First-principles data

r²SCAN run on Sr3ScGaO6 (#167) finished: formation energy = -3.04 eV per atom
r²SCAN run on L21 Pd2MnIn finished: computed band gap = 0.00 eV
r²SCAN run on Ca2DySi3 (Cmcm) finished: formation energy = -0.70 eV per atom
r²SCAN+rVV10 run on Bi2ThO4S (R-3m), (0001) surface, against: water finished: ionisation energy by the slab's functional = 6.67 eV, electron affinity by the slab's functional = 4.04 eV
r²SCAN+rVV10 run on NaSnBr3 (R-3) finished: volume = 32.6 Å³ per atom
GGA-PBE run on C15b ZrNi5 finished: density = 8.48 g/cm³, energy above competing phases = -1 meV/atom, cohesive energy = 5.33 eV/atom, states at Fermi level = 1.16 per eV per atom
HSE06 momentum matrix elements and transition energies run on Li–O pair in Al20Ga16N36 finished: radiative electron capture coefficient = 0.287 10⁻¹³ cm³/s
r²SCAN run on BaGeCl4 (#4) finished: hole self-trapping energy = 1.03 eV, depth of the self-trapped hole's level = 2.65 eV
GGA-PBE run on VPt (P4/mmm) finished: density = 14.31 g/cm³, energy above competing phases = 2 meV/atom, cohesive energy = 6.02 eV/atom, states at Fermi level = 0.66 per eV per atom
r²SCAN run on KAg3S2 (#166) finished: volume = 23.6 Å³ per atom
r²SCAN+rVV10 run on ThSe2 (Pnma), (100) surface finished: surface energy = 0.75 J/m²
GGA-PBE run on BaLa4Y5 (#187) finished: volume = 36.1 Å³ per atom
PBEsol run on Si: silicon with 1 B and 1 C added, in charge state +1, structure c79efa finished: energy from the start = -2.37 eV
r²SCAN run on LuNiSi3 (#107) finished: formation energy = -0.53 eV per atom
r²SCAN run on NbAu2 (#191), (11-21) surface plane finished: surface energy = 1.86 J/m²
r²SCAN run on ReNi2P3 (#187) finished: magnetic moment = 0.00 μB per atom